Computed values

formula & system & method & remark & result \\
\hline
amorphous In-Ga-Zn-O (In:Ga:Zn = 1:1:2) & O atom (neighbours Ga at 1.96 Å (which has 5 O), Zn at 2.08 Å (5 O), In at 2.15 Å (6 O), In at 2.18 Å (5 O)), pristine structure from quench run 7 & HSE06 ΔSCF on r2SCAN geometries & not checked against measurements; a learned potential made the glass & core-level O 1s binding-energy shift (relative to its element's mean in the defect-free film) -0.35 eV \\
amorphous In-Ga oxide (In:Ga = 1:2) & O atom (neighbours Ga at 1.82 Å (which has 4 O), Ga at 1.84 Å (4 O); 3.78 Å from the defect) at an O vacancy (charge 0; the missing O was bonded to 2 In and 1 Ga; nearest metals In at 1.6 Å, Ga at 1.8 Å, In at 2.7 Å, Ga at 3.0 Å and Ga at 3.3 Å) & HSE06 ΔSCF on r2SCAN geometries & not checked against measurements; a learned potential made the glass & core-level O 1s binding-energy shift (relative to its element's mean in the defect-free film) -0.23 eV \\
HfSiO$_{4}$/Si(001) & O atom (bonded to 1 Si at 1.75 Å and 2 Hf at 2.09 to 2.17 Å; 1.9 Å from the defect's centre; 1.2 Å into the amorphous HfSiO4 from the interface) at an O vacancy (charge +2; 2.8 Å into the amorphous HfSiO4 from the interface) in a stack & r2SCAN ΔSCF on HSE06 geometries & atoms' shifts narrowly missed their lab check; one small model of the interface; a final state kept from drawing electrons into an empty level & core-level O 1s binding-energy shift (relative to the mean line inside the amorphous HfSiO4 without the defect) 1.29 eV \\
pristine cobalt (0001) substrate & O atom (bonded to C, and to 2 Co of the surface) of intact adsorbed tricarbonyl(1,3-cyclohexadiene)ruthenium, adsorbed at a surface density of 1.19 × 10¹⁴ per cm² & r2SCAN ΔSCF on r2SCAN+rVV10 geometries & not checked against measurements & core-level O 1s binding-energy shift (relative to O bonded to C in gaseous Ru(chd)(CO)3, after adding the adsorbate-free surface's work function) -2.66 eV; initial-state part of the O 1s shift (relative to O bonded to C in gaseous Ru(chd)(CO)3, after adding the adsorbate-free surface's work function) 0.38 eV; final-state (screening) part of the O 1s shift (relative to O bonded to C in gaseous Ru(chd)(CO)3, after adding the adsorbate-free surface's work function) -3.04 eV \\
amorphous ZrO2 on amorphous Al2O3 & O atom (bonded to 3 Zr at 2.00 to 2.14 Å; 2.8 Å from the defect's centre; 4.2 Å into the amorphous ZrO2 from the interface) at an O vacancy (charge 0; 5.6 Å into the amorphous ZrO2 from the interface) in a stack & HSE06 ΔSCF & atoms' shifts narrowly missed their lab check; one small model of the interface & core-level O 1s binding-energy shift (relative to the mean line inside the amorphous ZrO2 without the defect) -0.40 eV \\
TiN(111)/orthorhombic Hf$_{0.5}$Zr$_{0.5}$O$_{2}$/TiN(111) stack with 5.6 additional O atoms per nm² & O atom (bonded to 1 Ti at 1.91 Å and 2 Zr at 2.01 to 2.13 Å; 2.5 Å from the defect's centre; 1.9 Å into the orthorhombic Hf0.5Zr0.5O2 from the electrode's outer plane that the polarization points away from) at interstitial O (1.5 Å into the orthorhombic Hf0.5Zr0.5O2 from the electrode's outer plane that the polarization points away from) in a stack & r2SCAN ΔSCF & atoms' shifts narrowly missed their lab check; one small model of the interface; the oxide has a head-to-head domain wall; includes a wider rearrangement of the stack; atoms move off their sites & core-level O 1s binding-energy shift (relative to the same atom without the defect) -0.89 eV \\
monoclinic HfO2(001) on amorphous SiO2 & O atom (bonded to 1 H at 0.96 Å, 1 Si at 1.67 Å and 1 Hf at 2.43 Å; bonded to the added H; 1.0 Å into the amorphous SiO2 from the interface) at interstitial H (charge +1; 1.3 Å into the amorphous SiO2 from the interface) in a stack & HSE06 ΔSCF & atoms' shifts narrowly missed their lab check; one small model of the interface & core-level O 1s binding-energy shift (relative to the same atom without the defect) 3.38 eV \\
(001)-oriented monoclinic HfO$_{2}$ between (001)-oriented Ti$_{3}$AlC electrodes & O atom (bonded to 1 Al at 1.82 Å and 2 Hf at 2.06 to 2.10 Å; bonded to the added Al; 1.8 Å into the monoclinic HfO2(001) from the electrode's outer plane) at Al on Ti's site (in the electrode's outer plane) in a stack & PBEsol ΔSCF on r2SCAN geometries & atoms' shifts narrowly missed their lab check; one small model of the interface; the stack's own moments are left out; the shift's zero is unsure by a few tenths of an eV & core-level O 1s binding-energy shift (relative to the mean line 3 to 5.5 Å from the metal in the monoclinic HfO2(001) without the defect) -0.56 eV; initial-state part of the O 1s shift (relative to the mean line 3 to 5.5 Å from the metal in the monoclinic HfO2(001) without the defect) -0.28 eV; final-state (screening) part of the O 1s shift (relative to the mean line 3 to 5.5 Å from the metal in the monoclinic HfO2(001) without the defect) -0.28 eV \\
orthorhombic Hf$_{0.5}$Zr$_{0.5}$O$_{2}$(100)/amorphous SiO$_{2}$ stack & O atom (bonded to 1 Si at 1.60 Å and 1 Hf at 2.00 Å with an angle of 127°; 2.9 Å from the defect's centre; 1.2 Å into the amorphous SiO2 from the interface) at an O vacancy with added N (charge -1; 0.8 Å into the orthorhombic Hf0.5Zr0.5O2 from the interface) in a stack & HSE06 ΔSCF & atoms' shifts narrowly missed their lab check; one small model of the interface; the alloy is an ordered stand-in & core-level O 1s binding-energy shift (relative to the same atom without the defect) -0.30 eV \\
amorphous gallium zinc oxide with an atomic Ga:Zn ratio of 1:2 & O atom (neighbours Ga at 1.92 Å (which has 4 O), Ga at 1.93 Å (4 O), Zn at 1.94 Å (3 O); 2.93 Å from the defect) at an O vacancy holding one H (charge +1; as H on metal; the missing O was bonded to 1 Ga and 3 Zn; nearest metals Ga at 1.9 Å, Zn at 2.0 Å, Zn at 2.5 Å, Zn at 2.6 Å and Zn at 3.5 Å) & HSE06 ΔSCF on r2SCAN geometries & not checked against measurements; a learned potential made the glass; without the cell's charged background, about 0.2 eV higher per unit of positive charge & core-level O 1s binding-energy shift (relative to its element's mean in the defect-free film) 0.32 eV \\
clean amorphous Al$_{2}$O$_{3}$ surface & O atom (in C2H3O2; bonded to C; accepting an H bond from O) of reacted acetic acid (split into C2H3O2 (on Al) and H (on O)), adsorbed at a surface density of 0.90 × 10¹⁴ per cm² & HSE06 ΔSCF on r2SCAN+rVV10 geometries & not checked against measurements; one small patch, and a learned potential made the glass; other products may be lower & core-level O 1s binding-energy shift (relative to O bonded to C in gaseous AcOH) -0.62 eV \\
amorphous In-Ga-Zn-O (In:Ga:Zn = 3:2:1) & O atom (neighbours Ga at 1.88 Å (which has 4 O), Zn at 2.07 Å (4 O), In at 2.10 Å (4 O), Zn at 2.49 Å (5 O); 2.48 Å from the defect) at an O vacancy (charge +2; the missing O was bonded to 1 In, 1 Ga and 2 Zn; nearest metals In at 2.2 Å, Zn at 2.3 Å, Ga at 2.5 Å, Zn at 2.6 Å and In at 3.6 Å) & HSE06 ΔSCF on r2SCAN geometries & not checked against measurements; a learned potential made the glass; includes a lasting rearrangement of the glass; without the cell's charged background, about 0.2 eV higher per unit of positive charge & core-level O 1s binding-energy shift (relative to its element's mean in the defect-free film) 1.14 eV \\
amorphous indium gallium oxide with an atomic In:Ga ratio of 3:1 & O atom (neighbours In at 2.06 Å (which has 5 O), In at 2.14 Å (5 O), In at 2.36 Å (6 O), In at 2.42 Å (6 O); 3.62 Å from the defect) at an O vacancy (charge +2; the missing O was bonded to 4 In; nearest metals In at 2.1 Å, In at 2.2 Å, In at 2.4 Å, In at 2.6 Å and In at 3.5 Å) & r2SCAN ΔSCF & not checked against measurements; a learned potential made the glass; the structure isn't a minimum in HSE06; without the cell's charged background, about 0.2 eV higher per unit of positive charge & core-level O 1s binding-energy shift (relative to its element's mean in the defect-free film) 0.20 eV \\
diamond(111), with one H on each top C atom & O atom (in OH; bonded to H, and to C of the surface) of reacted atomic O (turned into OH (with H from the slab, on C)), coverage 1.14 per nm² & PBEsol ΔSCF on r2SCAN+rVV10 geometries & not checked against measurements; other products may be lower & core-level O 1s binding-energy shift (relative to O bonded to 2 H in gaseous H2O) -3.39 eV \\
amorphous HfO$_{2}$ capacitor with TiN(001) electrodes & O atom (bonded to 3 Hf at 1.99 to 2.19 Å; 2.2 Å from the defect's centre; 3.6 Å into the amorphous HfO2 from the electrode's outer plane) at interstitial F (1.7 Å into the amorphous HfO2 from the electrode's outer plane) in a stack & LAK ΔSCF on r2SCAN geometries & atoms' shifts narrowly missed their lab check; one small model of the interface; the stack has a lower, rebuilt form; includes a wider rearrangement of the stack; atoms move off their sites; the shift's zero is unsure by a few tenths of an eV & core-level O 1s binding-energy shift (relative to the mean line 3 to 5.5 Å from the metal in the amorphous HfO2 without the defect) -0.42 eV \\
amorphous In-Ga-Zn-O (In:Ga:Zn = 2:1:3) & O atom (neighbours Zn at 1.83 Å (which has 3 O), Zn at 1.96 Å (4 O), Zn at 2.02 Å (4 O), In at 2.40 Å (6 O); 2.82 Å from the defect) at an O vacancy (charge +2; the missing O was bonded to 1 Ga and 3 Zn; nearest metals Zn at 2.2 Å, Ga at 2.2 Å, Zn at 2.2 Å, Zn at 2.6 Å and Ga at 3.2 Å) & HSE06 ΔSCF on r2SCAN geometries & not checked against measurements; a learned potential made the glass; includes a lasting rearrangement of the glass; without the cell's charged background, about 0.2 eV higher per unit of positive charge & core-level O 1s binding-energy shift (relative to its element's mean in the defect-free film) 0.64 eV \\